First-principles data

Calculations on a 2D form of trigonal InScSe₃ (P3m1) (1 layer) with PBE+D3(BJ) (remark: doubtful) yield an electron affinity of 3.89 eV.
Calculations on trigonal MoTiC (P3m1) with r2SCAN+rVV10 yield a computed band gap of 0.00 eV.
Calculations on the (0 0 1) rocksalt ZrN surface (Fm-3m) (18.2 Å film) with PET-OMat-S (machine-learned potential) yield a surface energy of 1.18 J/m2.
Calculations on the (1 0 0) monoclinic Cu₃InO₂ surface (P2) (9.1 Å film) with GGA-PBEsol yield a work function of 3.97 eV.